Computed values

[PBEsol] BaTiSe3 (space group P63/mmc), +2% uniaxial strain along [0001]: density of states N(E) averaged over approximately EF ± 0.2 eV = 0.337 states/eV per atom, energy difference ΔE with respect to the unstrained lattice = 2.559 meV/atom, σ (uniaxial, tension positive) = 1.759 GPa
[vdW-DF] LaZn4 (space group #63), +3.6% [001]/[100] shear strain: density of states N(E) averaged over approximately EF ± 0.2 eV = 0.631 states/eV per atom
[PBEsol] CrRuPd6 (space group #123): density of states N(E) averaged over approximately EF ± 0.2 eV = 1.478 states/eV per atom, spin polarisation in the vicinity of the Fermi level = 13.52 %, maximum site-projected spin moment = 3.047 μ_B
[r2SCAN] Fe3Ni4Si (space group #139): density of states N(E) averaged over approximately EF ± 0.2 eV = 0.628 states/eV per atom, spin polarisation in the vicinity of the Fermi level = -49.17 %, Hill-averaged shear modulus GH = 76.15 GPa, E_Hill = 199.2 GPa, single-crystal elastic constant C11 = 202.8 GPa, single-crystal elastic constant C12 = 128.1 GPa